Calculated properties

We ran HISS on the As–Sb complex (AsSi–SbSi) in c-Si (spin-polarized, total moment 0 μB at charge state +2 and 1 μB at charge state +1) (remark: the pair isn't bound at some charges; such values missed their lab check) and found that its photon energy of vertical emission on electron capture at charge +2, if radiative is 0.33 eV, its Franck-Condon photoionization energy for electron release from charge +1 is 0.55 eV, its vertical transition energy for radiative hole capture, initial charge state +1 is 0.87 eV and its E_opt (vertical), hole photoionization to the valence band from charge +2 is 1.09 eV.
When the gas-phase dissociative ionization e⁻ + TeCl(OSiMe3) → Te(OSiMe3)⁺ + Cl + 2 e⁻ is calculated with ωB97M-V//ωB97X-D3(BJ) (remark: not checked against measurements), the 0 K thermochemical threshold energy is 10.62 eV.